At the HSE06 ΔSCF on r2SCAN+rVV10 geometries level, a C atom (in C9H17HfN2O3; bonded to H and 2 C; C-C 1.34 to 1.48 Å) of the adsorbed product of the step O-Hf(C5H5)(NMe2)2* + O3 → O-Hf(NMe2)2(C5H5O3)* (earlier: HfCp(NMe2)3 binds at O-H and loses NMe2 as HNMe2) on (101) face of alpha-cristobalite SiO₂ carrying 4.9 hydroxyls per square nanometre as single silanols (adsorption density 0.61 nm⁻²) (remark: not checked against measurements; the product may have lower forms) shows a C 1s ΔBE relative to C bound to H, 2 C and Hf in gaseous CpHf[N(CH3)2]3 of 0.11 eV.

According to HSE06 ΔSCF on r2SCAN+rVV10 geometries, a C atom (in a molecule with no bond to the surface; bonded to 2 O and C) of intact adsorbed tBuCOOH on β-Si₃N₄ (0001) facet functionalized with NH₂ at 6.0/nm² and NH at 6.0/nm² (adsorption density 0.67 nm⁻²) (remark: not checked against measurements; less sure, as electrons probably drifted into a level that the hole pulls down) has a core-level C 1s binding-energy shift (relative to C bonded to 2 O and C in gaseous tBuCOOH) of -2.12 eV.

At the r2SCAN ΔSCF on r2SCAN+rVV10 geometries level, a C atom (in C2H5; bonded to 2 H and C, and to O of the surface) of reacted GaEt3 (split into C4H10Ga (on O) and C2H5CuO (with CuO from the slab, with no bond to the surface)) on clean Cu₂O(111) slab (adsorption density 0.81 nm⁻²) (remark: not checked against measurements; another termination may be more stable; the surface is metastable, as it has a lower form; includes a rearrangement of the slab; other products may be lower) shows a ΔBE(C 1s) relative to C bonded to 2 H, C and Ga in gaseous GaEt3 of 1.50 eV, an initial-state contribution to the C 1s core-level shift relative to C bonded to 2 H, C and Ga in gas-phase GaEt3 of 2.59 eV and a final-state (screening) part of the C 1s shift (relative to C bonded to 2 H, C and Ga in gaseous GaEt3) of -1.09 eV.

At the HSE06 ΔSCF on r2SCAN+rVV10 geometries level, a C atom (in C8H19N2Ta; bonded to 2 H, N and C; C-N 1.47 Å, C-C 1.52 Å) of the adsorbed product of the step O-H* + O-Ta(NtBu)(NEt2)2* → (O)2Ta(NtBu)(NEt2)* + HNEt2 (earlier: Ta(NtBu)(NEt2)3 binds at O-H and loses NEt2 as HNEt2) on amorphous Ta₂O₅ with 4.7 OH groups/nm² (adsorption density 0.79 nm⁻²) (remark: not checked against measurements; one small patch, and a learned potential made the glass; the surface is metastable, as it has a lower form; the product may have lower forms) shows a core-level C 1s binding-energy shift (relative to C bonded to 2 H, N and C in gaseous Ta(NtBu)(NEt2)3, a mean over 6 such atoms) of -0.77 eV.

According to RPBE ΔSCF on r2SCAN+rVV10 geometries, a C atom (in CHO2; bonded to H and 2 O, and to 2 Ti of the surface) of reacted HCOOH (split into CHO2 (on Ti) and H (on Ti)) on bare Ti(0001) slab (adsorption density 0.84 nm⁻²) (remark: not checked against measurements; other products may be lower) has a work-function-corrected C 1s binding-energy shift (φ of the adsorbate-free surface added) relative to C coordinated by H and 2 O in the free HCOOH molecule of -4.29 eV.

According to r2SCAN ΔSCF on r2SCAN+rVV10 geometries, a C atom (in C8H24N4Ta; bonded to 3 H and N; one of 8 alike) of the adsorbed product of the step Ta(NMe2)5 → Ta(NMe2)4* + NMe2* on bare Ir(111) slab (adsorption density 0.98 nm⁻²) (remark: not checked against measurements; the product may have lower forms) has a C 1s binding energy plus the adsorbate-free surface's work function, minus the 1s binding energy of C bonded to 3 H and N in gas-phase Ta(NMe2)5 of -0.20 eV, an initial-state part of the C 1s shift (relative to C bonded to 3 H and N in gaseous Ta(NMe2)5, after adding the adsorbate-free surface's work function) of 2.00 eV and a final-state (screening) part of the C 1s shift (relative to C bonded to 3 H and N in gaseous Ta(NMe2)5, after adding the adsorbate-free surface's work function) of -2.20 eV.

According to HSE06 ΔSCF on r2SCAN+rVV10 geometries, a C atom (in C11H24HfN3; bonded to 3 H and N; C-N 1.47 Å; one of 2 alike) of reacted HfCp(NMe2)3 (turned into C11H24HfN3 (with H from the slab, on Hf and O)) on hydroxylated m-HfO₂(001) at a bridging OH coverage of 7.6 nm⁻² (adsorption density 0.95 nm⁻²) (remark: not checked against measurements; other products may be lower) has a C 1s CLS (reference: C bonded to 3 H and 1 N in CpHf(NMe2)3 gas) of -0.33 eV.

According to r2SCAN ΔSCF on r2SCAN+rVV10 geometries, a C atom (in C8H24N4Ta; bonded to 3 H and N; one of 8 alike) of the adsorbed product of the step Ta(NMe2)5 → Ta(NMe2)4* + NMe2* on bare Ru(0001) slab (adsorption density 0.99 nm⁻²) (remark: not checked against measurements; the product may have lower forms) has a C 1s binding energy plus the adsorbate-free surface's work function, minus the 1s binding energy of C bonded to 3 H and N in gas-phase Ta(NMe2)5 of 0.08 eV.

At the HSE06 ΔSCF on r2SCAN+rVV10 geometries level, a C atom (in C4H10GaO3; bonded to 2 H, C and Ga; C-C 1.51 Å, C-Ga 1.98 Å) of the adsorbed product of the step O-GaEt2* + O3 → O-GaEt(CH2CH2-OOOH)* (earlier: GaEt3 binds at O-H and loses Et as C2H6) on hydroxylated β-Ga₂O₃(010) surface with 5.8 terminal and 5.8 bridging OH groups per nm² (adsorption density 0.73 nm⁻²) (remark: not checked against measurements; the product may have lower forms) shows a ΔBE(C 1s) relative to C bonded to 2 H, C and Ga in gaseous GaEt3 of -0.36 eV.

At the HSE06 ΔSCF on r2SCAN geometries level, C on Si's site next to F on C's site in 4H-SiC [P63mc] (4H polytype, charge -3, on the Si site with 4 C at 1.89 to 1.90 Å, atom: C with 1 F at 1.42 Å and 3 Si at 1.86 to 1.87 Å, 1.4 Å from the defect) (remark: such values missed their lab check) shows a C 1s core-level shift relative to the same site in the perfect crystal of 0.46 eV and a C 1s core-level shift with respect to the site-averaged pristine bulk value of 0.49 eV.

According to HSE06 ΔSCF on r2SCAN+rVV10 geometries, a C atom (in C6H18AlN3; bonded to 3 H and N; C-N 1.46 Å; one of 4 alike) of reacted Al(NMe2)3 (inserted into a surface Ge-Si bond) on Si₀.₅Ge₀.₅(100)-(2×1) with the dangling bond of every dimer atom saturated by one H (adsorption density 0.82 nm⁻²) (remark: not checked against measurements; one random arrangement of the alloy; other products may be lower) has a binding-energy shift of the C 1s photoelectron peak relative to C attached to 3 H and one N in gaseous tris(dimethylamino)alane of -1.34 eV.

At the r2SCAN ΔSCF on r2SCAN+rVV10 geometries level, a C atom (in C5H2F5O2; bonded to H and 2 C, and to N of the surface) of reacted hexafluoroacetylacetone (enol) (split into C5H2F5O2 (on Al and N) and F (on Al)) on clean AlN(10-10) slab (adsorption density 1.08 nm⁻²) (remark: not checked against measurements; other products may be lower) shows a C 1s binding energy minus that of C attached to H and 2 C in gas-phase hexafluoroacetylacetone of -0.17 eV, an initial-state part of the C 1s shift (relative to C bonded to H and 2 C in gaseous Hhfac) of 1.31 eV and a final-state (screening) part of the C 1s shift (relative to C bonded to H and 2 C in gaseous Hhfac) of -1.48 eV.

According to HSE06 ΔSCF on r2SCAN+rVV10 geometries, a C atom (in C12H29N3Ta; bonded to N and 3 C) of the adsorbed product of the step O-H* + Ta(NtBu)(NEt2)3 → O-Ta(NtBu)(NEt2)2* + HNEt2 on hydroxylated m-ZrO₂(-111) at a bridging OH coverage of 4.5 nm⁻² (adsorption density 0.75 nm⁻²) (remark: not checked against measurements; the product may have lower forms) has a core-level C 1s binding-energy shift (relative to C bonded to N and 3 C in gaseous Ta(NtBu)(NEt2)3) of -0.52 eV.

According to PBEsol ΔSCF on r2SCAN+rVV10 geometries, a C atom (bonded to 3 H and N; one of 8 alike) of intact adsorbed Hf(NMe2)4 on bare C54-TiSi2(001) (coverage 0.64 per nm²) (remark: not checked against measurements; the thin slab distorts; the surface is metastable, as it has a lower form) has a core-level C 1s binding-energy shift (relative to C bonded to 3 H and N in gaseous Hf(NMe2)4, a mean over 8 such atoms, after adding the adsorbate-free surface's work function) of -1.55 eV.

According to HSE06 ΔSCF on r2SCAN+rVV10 geometries, a C atom (bonded to H, O and 2 C; C-O 1.41 Å, C-C 1.52 Å) of intact adsorbed Ti(OiPr)4 on hydroxylated alpha-phase Al₂O₃ (0001) with 15.3 × 10¹⁴ bridging OH groups per cm² (adsorption density 0.73 nm⁻²) (remark: not checked against measurements) has a core-level C 1s binding-energy shift (relative to C bonded to H, O and 2 C in gaseous Ti(OiPr)4) of -0.19 eV.

At the RPBE ΔSCF on r2SCAN+rVV10 geometries level, a C atom (bonded to 2 H and 2 C) of intact adsorbed (2,4-dimethylpentadienyl)(ethylcyclopentadienyl)ruthenium on bare Mo(110) (coverage 0.89 per nm²) (remark: not checked against measurements; partly dissociated, with a bond stretched by over 18%) shows a core-level C 1s binding-energy shift (relative to C bonded to 2 H and 2 C in gaseous Ru(EtCp)(dmpd), after adding the adsorbate-free surface's work function) of -0.83 eV.

At the RPBE ΔSCF on r2SCAN+rVV10 geometries level, a C atom (bonded to H, 2 C and Ru; one of 4 alike) of intact adsorbed tricarbonyl(1,3-cyclohexadiene)ruthenium on clean TiN(100) slab (adsorption density 0.86 nm⁻²) (remark: not checked against measurements; the hole is probably overscreened in this small cell; a charge-transfer final state, so the main line may lie higher) shows a core-level C 1s binding-energy shift (relative to C bonded to H, 2 C and Ru in gaseous Ru(chd)(CO)3, a mean over 4 such atoms, after adding the adsorbate-free surface's work function) of -3.10 eV.

According to HSE06 ΔSCF on r2SCAN+rVV10 geometries, a C atom (in C4H13N2Si; bonded to 3 H and N; 4.1 Å above the adsorbate-free surface's top heavy atom; one of 3 alike) of the adsorbed product of the step O-H* + SiH(NMe2)3 → O-SiH(NMe2)2* + HNMe2 on hydroxylated anatase TiO2(001), with 4.7 terminal OH per nm² (coverage 0.78 per nm²) (remark: not checked against measurements; the real surface's full reconstruction is left out; the product may have lower forms) has a ΔBE(C 1s) vs. C bonded to 3 H and N in SiH(NMe2)3(g) of 0.32 eV.

According to r2SCAN ΔSCF on r2SCAN+rVV10 geometries, a C atom (in C3H9O3Sn; bonded to 3 H and O; one of 3 alike) of the adsorbed product of the step O-H* + Sn(OMe)4 → O-Sn(OMe)3* + MeOH on hydroxyl-covered wurtzite-type ZnO(0001) bearing 5.6 bridge-bonded OH groups per square nanometer (adsorption density 0.92 nm⁻²) (remark: not checked against measurements; the slab has an unscreened polarization field; the product may have lower forms) has a core-level C 1s binding-energy shift (relative to C bonded to 3 H and O in gaseous Sn(OMe)4) of -2.58 eV, an initial-state part of the C 1s shift (relative to C bonded to 3 H and O in gaseous Sn(OMe)4) of -1.26 eV and a final-state (screening) part of the C 1s shift (relative to C bonded to 3 H and O in gaseous Sn(OMe)4) of -1.32 eV.

According to PBEsol ΔSCF on r2SCAN+rVV10 geometries, a C atom (in CH3; bonded to 3 H, and to Si of the surface) of reacted Pt(MeCp)Me3 (split into C2H6Pt (on Ni and Si), C6H7 (on Ni and Si) and CH3 (on Si)) on clean (010)-oriented NiSi surface (Pnma convention, b shorter than a and c) (adsorption density 0.89 nm⁻²) (remark: not checked against measurements; the thin slab distorts; the surface is metastable, as it has a lower form; other products may be lower) has a C 1s binding energy plus the adsorbate-free surface's work function, minus the 1s binding energy of C bonded to 3 H and Pt in gas-phase Pt(MeCp)Me3 of -0.99 eV.

At the HSE06 ΔSCF level, a C atom (bonded to 1 H at 1.10 Å and 3 Si at 1.92 to 1.97 Å; bonded to the added H; 3.8 Å into the 4H-SiC from the interface at the Si face (0001) of 4H-SiC) at interstitial H (charge +1; 4.5 Å into the 4H-SiC from the interface at the Si face (0001) of 4H-SiC) in a stack of model 3 of the polar SiO₂/4H-SiC interfaces (remark: atoms' shifts narrowly missed their lab check; one small model of the interface) shows a C 1s XPS chemical shift from the mean binding energy in the defect-free 4H-SiC interior of 1.62 eV.

According to RPBE ΔSCF on r2SCAN+rVV10 geometries, a C atom (bonded to 2 H, N and C; one of 4 alike) of intact adsorbed Hf(NEtMe)4 on bare Cu(111) slab (adsorption density 0.67 nm⁻²) (remark: not checked against measurements) has a core-level C 1s binding-energy shift (relative to C bonded to 2 H, N and C in gaseous Hf(NEtMe)4, after adding the adsorbate-free surface's work function) of -0.54 eV.

According to r2SCAN ΔSCF on r2SCAN+rVV10 geometries, a C atom (bonded to 3 C and Ru, and to W of the surface) of intact adsorbed (2,4-dimethylpentadienyl)(ethylcyclopentadienyl)ruthenium on bare W(110) slab (adsorption density 0.88 nm⁻²) (remark: not checked against measurements; partly dissociated, with a bond stretched by over 18%) has a core-level C 1s binding-energy shift (relative to C bonded to 3 C and Ru in gaseous Ru(EtCp)(dmpd), 1.43, 1.43, 1.50 and 2.15 Å from its heavy neighbours, after adding the adsorbate-free surface's work function) of -0.39 eV, an initial-state part of the C 1s shift (relative to C bonded to 3 C and Ru in gaseous Ru(EtCp)(dmpd), 1.43, 1.43, 1.50 and 2.15 Å from its heavy neighbours, after adding the adsorbate-free surface's work function) of 2.01 eV and a final-state (screening) part of the C 1s shift (relative to C bonded to 3 C and Ru in gaseous Ru(EtCp)(dmpd), 1.43, 1.43, 1.50 and 2.15 Å from its heavy neighbours, after adding the adsorbate-free surface's work function) of -2.40 eV.

According to HSE06 ΔSCF on r2SCAN+rVV10 geometries, a C atom (bonded to H and 2 C) of intact adsorbed acetylacetone (enol) on clean Si(111)(2×2), adatom–rest-atom model (adsorption density 0.65 nm⁻²) (remark: not checked against measurements; the real surface's full reconstruction is left out; at best metastable, as a reacted form is lower) has a C 1s BE shift (ref. C bound to H and 2 C in Hacac vapor) of -1.22 eV.

At the r2SCAN ΔSCF on r2SCAN+rVV10 geometries level, a C atom (bonded to 3 H and N; one of 2 alike) of intact adsorbed SiMe3(NMe2) on pristine (0001) facet of hexagonal-phase La₂O₃ (adsorption density 0.83 nm⁻²) (remark: not checked against measurements; a little less sure, as it converged slowly) shows a C 1s core-level shift relative to C bonded to 3 H and one N in gas-phase SiMe3(NMe2) of -0.69 eV and a final-state contribution to the C 1s core-level shift relative to C bonded to 3 H and N in gas-phase SiMe3(NMe2) of -1.18 eV.

At the PBEsol ΔSCF on r2SCAN+rVV10 geometries level, a C atom (bonded to H and 2 C, and to Al and Ru of the surface; one of 2 alike) of intact adsorbed (benzene)(1,3-cyclohexadiene)ruthenium on clean RuAl(110) slab (adsorption density 1.00 nm⁻²) (remark: not checked against measurements; partly dissociated, with a bond stretched by over 18%; at best metastable, as a reacted form is lower) shows a core-level C 1s binding-energy shift (relative to C bonded to H, 2 C and Ru in gaseous Ru(C6H6)(chd), a mean over 6 such atoms, after adding the adsorbate-free surface's work function) of -0.95 eV.

At the r2SCAN ΔSCF on r2SCAN+rVV10 geometries level, a C atom (bonded to O and 2 C) of intact adsorbed hexafluoroacetylacetone (enol) on clean InP(110) slab (adsorption density 0.68 nm⁻²) (remark: not checked against measurements) shows a C 1s binding energy shift relative to C bonded to O and 2 C in gas-phase Hhfac (heavy-atom neighbors at 1.23, 1.43 and 1.54 Å) of -3.38 eV, an initial-state part of the C 1s shift (relative to C bonded to O and 2 C in gaseous Hhfac, 1.23, 1.43 and 1.54 Å from its heavy neighbours) of -1.40 eV and a final-state (screening) part of the C 1s shift (relative to C bonded to O and 2 C in gaseous Hhfac, 1.23, 1.43 and 1.54 Å from its heavy neighbours) of -1.98 eV.

At the HSE06 ΔSCF on r2SCAN+rVV10 geometries level, a C atom (in C2H6In; bonded to 3 H and In; one of 2 alike) of the adsorbed product of the step S-H* + InMe3 → S-InMe2* + CH4 on SH/H-terminated Ge(100)-(2×1) (one of each per dimer, all SH on the same side of the dimer row) (adsorption density 0.78 nm⁻²) (remark: not checked against measurements; the product may have lower forms) shows a C 1s XPS chemical shift vs. gas-phase In(CH3)3 (C bonded to 3 H and In) of -0.80 eV.

At the CCSD(T) with a fixed core hole on r2SCAN+rVV10 geometries level, a C atom (bonded to N and C) of gaseous acetonitrile (MeCN) (molecule in vacuo) shows a C 1s core-level shift with respect to C bound to 4 H atoms in gaseous CH₄ of 1.94 eV.

According to r2SCAN ΔSCF on r2SCAN+rVV10 geometries, a C atom (in C5HF6O2; bonded to 3 F and C; C-F 1.34 to 1.35 Å, C-C 1.56 Å) of reacted hexafluoroacetylacetone (enol) (split into C5HF6O2 (on Ga and N) and H (on N)) on clean GaN(10-10) slab (adsorption density 1.01 nm⁻²) (remark: not checked against measurements; other products may be lower) has a C 1s core-level shift with respect to the C atom of gaseous hexafluoroacetylacetone that is bonded to 3 F and C and lies 1.32, 1.34, 1.35 and 1.54 Å from its heavy neighbours of -2.25 eV, an initial-state part of the C 1s shift (relative to C bonded to 3 F and C in gaseous Hhfac, 1.32, 1.34, 1.35 and 1.54 Å from its heavy neighbours) of -0.70 eV and a final-state (screening) part of the C 1s shift (relative to C bonded to 3 F and C in gaseous Hhfac, 1.32, 1.34, 1.35 and 1.54 Å from its heavy neighbours) of -1.55 eV.

According to PBEsol ΔSCF on r2SCAN+rVV10 geometries, a C atom (in CH4GaO; bonded to 3 H and Ga) of the adsorbed product of the step O-GaMe2* + H2O → O-GaMe(OH)* + CH4 (earlier: GaMe3 binds at O-H and loses Me as CH4) on OH-terminated bixbyite In₂O₃(111) with a bridging OH density of 3.4 nm⁻² (adsorption density 0.56 nm⁻²) (remark: not checked against measurements; the product may have lower forms) has a C 1s CLS (ref.: C bonded to 3 H and Ga in GaMe3 gas) of -1.17 eV.

At the all-electron r2SCAN ΔSCF on r2SCAN+rVV10 geometries level, a C atom (bonded to 3 H and Cl) of gaseous chloromethane (CH3Cl) (molecule in vacuo) shows a C 1s core-level shift with respect to C bound to 4 H atoms in gaseous CH₄ of 1.70 eV.